the reaction MoO2I2* → MoO2I* + I* on Mo(110) precovered with 10.7 CO per nm², 1.12 nm² cell; harmonic transition-state theory on rev-vdW-DF2 (remark: this method missed its lab check on clean surfaces' barriers; the barrier may be too high, as the path starts above the reactants' lowest state; the saddle has no imaginary mode on a rigid slab; the layer rearranges into a higher form than its reference, and a lower one may exist; may be too fast, as any rise to the separated fragments isn't counted); log10 of the reaction probability per collision from the gas (300 °C, if the layer doesn't block it) -3.9
reaction Ru(CH2CHCHCH2)(PhEt)* → Ru(CH2CHCHCH)(PhEt)* + H* on Ru(10-15) precovered with 1.2 PhEt per nm², 1.69 nm² cell, PhEt: ethylbenzene; harmonic transition-state theory on rev-vdW-DF2 (remark: this method missed its lab check on clean surfaces' barriers; may be too fast, as any rise to the separated fragments isn't counted); log10 of the reaction probability per collision from the gas (300 °C, if the layer doesn't block it) 0.0
reaction Ir(EtCp)(chd)* → Ir(cyclo[C(CH2CH2)CHCHCHCH])(chd)* + H* on Ir(100), chd: 1,3-cyclohexadiene; harmonic transition-state theory on RPBE//rev-vdW-DF2; log10 of the reaction probability per collision from the gas (300 °C) -14.9